{"compound": "single Mo atom adsorbed on W(110) at a biaxial strain of −3%", "method": "GGA-PBEsol", "remark": "the same calculation in r2SCAN+rVV10 missed its lab check on metal adatoms", "adatom adsorption energy, E_ads = E(slab+atom) − E(slab) − E(atom) [eV]": -6.083}
{"compound": "single Cu adatom on Mo(110) covered by one pseudomorphic Ru layer", "method": "RPBE", "remark": "the same calculation in r2SCAN+rVV10 missed its lab check on metal adatoms; the added element's arrangement is assumed", "adatom adsorption energy, E_ads = E(slab+atom) − E(slab) − E(atom) [eV]": -2.723}
{"compound": "a single Rh adatom on two layers of pseudomorphic Cu on Rh(111)", "method": "r2SCAN+rVV10", "remark": "this method missed its lab check on metal adatoms; the program warned about an electronic state; the slab's magnetism may be an artefact; the added element's arrangement is assumed", "adatom adsorption energy, E_ads = E(slab+atom) − E(slab) − E(atom) [eV]": -3.749}
{"compound": "a single Cu adatom on one layer of pseudomorphic Ti on Ta(110)", "method": "GGA-PBEsol", "remark": "the same calculation in r2SCAN+rVV10 missed its lab check on metal adatoms; the added element's arrangement is assumed", "adatom adsorption energy, E_ads = E(slab+atom) − E(slab) − E(atom) [eV]": -3.821}
{"compound": "single Cu adatom on Co(0001) with Au in a quarter of its top layer", "method": "RPBE", "remark": "the same calculation in r2SCAN+rVV10 missed its lab check on metal adatoms; the added element's arrangement is assumed", "adatom adsorption energy, E_ads = E(slab+atom) − E(slab) − E(atom) [eV]": -2.627}
{"compound": "a single Mo adatom on Ru(0001) with a quarter monolayer of N", "method": "RPBE", "remark": "the same calculation in r2SCAN+rVV10 missed its lab check on metal adatoms; the added element's arrangement is assumed", "adatom adsorption energy, E_ads = E(slab+atom) − E(slab) − E(atom) [eV]": -4.269}
{"compound": "one adsorbed W atom on the bare (100) surface of TiN", "method": "rev-vdW-DF2", "remark": "the same calculation in r2SCAN+rVV10 missed its lab check on metal adatoms", "adatom adsorption energy, E_ads = E(slab+atom) − E(slab) − E(atom) [eV]": -3.990}
{"compound": "single Mo adatom on Cu(111) with Ti in a quarter of its top layer", "method": "RPBE", "remark": "the same calculation in r2SCAN+rVV10 missed its lab check on metal adatoms; the added element's arrangement is assumed", "adatom adsorption energy, E_ads = E(slab+atom) − E(slab) − E(atom) [eV]": -2.697}
{"compound": "adsorbed Ni monomer on Si(100)-(2×1) with one H at each end of every surface dimer", "method": "r2SCAN+rVV10", "remark": "this method missed its lab check on metal adatoms; the adatom is metastable, as it's lower once it enters or rearranges the surface; it lies within the top layers, so is no ordinary adatom", "adatom adsorption energy, E_ads = E(slab+atom) − E(slab) − E(atom) [eV]": -4.134}
{"compound": "one adsorbed aluminum atom on the (100) surface of Al", "method": "RPBE", "remark": "the same calculation in r2SCAN+rVV10 missed its lab check on metal adatoms", "adatom adsorption energy, E_ads = E(slab+atom) − E(slab) − E(atom) [eV]": -2.803}
{"compound": "single manganese atom on the (111) face of silver", "method": "GGA-PBEsol", "remark": "the same calculation in r2SCAN+rVV10 missed its lab check on metal adatoms", "adatom adsorption energy, E_ads = E(slab+atom) − E(slab) − E(atom) [eV]": -2.304}
{"compound": "one adsorbed Co atom on the bare (10-10) surface of GaN", "method": "HSE06+D3(BJ)//r2SCAN+rVV10", "remark": "the same calculation in r2SCAN+rVV10 missed its lab check on metal adatoms; functionals disagree on its spin", "adatom adsorption energy, E_ads = E(slab+atom) − E(slab) − E(atom) [eV]": -2.376}